Computed values

tantalum nitride (TaN) in P6̄m2, no. 187, Ni diffusing by the vacancy mechanism, Ta sublattice, paired with V_Ta, rich limits at the elemental references or the onset of spontaneous vacancy formation, other compounds not considered | PBEsol on r2SCAN geometries (remark: the same calculation in r2SCAN missed its lab check; a lower path may be missing; diffusion in real samples may be far faster) | diffusion activation energy at the equilibrium vacancy concentration under Ta-rich conditions 6.26 eV | diffusion activation energy at the equilibrium vacancy concentration under N-rich conditions 3.60 eV